Computed values

compound & symmetry & system & functional & remark & result \\
\hline
YScInN$_3$ & I4mm, #107 & - & DFT-PBE & - & elastic Debye temperature θ$_D$ 568.3 K \\
Sn2Se3S & - & sheet & PW91 & doubtful: it includes the strain energy of another functional's geometry & E$_f$ -0.34 eV atom⁻¹ \\
PbTaAsO6 & P312 & - & DFT-r2SCAN & without LO-TO splitting & highest-frequency Γ mode without LO–TO splitting 764 1/cm \\
Sr$_2$ScNbO$_6$ & Pmm2, #25 & - & DFT (LDA) & doubtful: it includes the strain energy of another functional's geometry & E$_f$ -3.46 eV atom⁻¹ \\
FeTaO$_4$ & Cmm2, #35 & - & LDA+U & not the ground state; doubtful: it includes the strain energy of another functional's geometry & energy relative to the P21/c phase -13.55 meV atom⁻¹ \\
CaZnO2 & R-3m & - & DFT-PBEsol & without LO-TO splitting & highest-frequency Γ mode without LO–TO splitting 494 1/cm \\
Hf$_3$CoPd$_2$Ge$_3$ & Amm2, #38 & +1.5% shear strain between [010] and [100] & DFT-r2SCAN & - & computed electronic band gap 0.00 eV \\
Hf$_2$TiO$_6$ & P-3m1, #164 & - & DFT-r2SCAN & - & effective mass of electrons 2.24 mₑ \\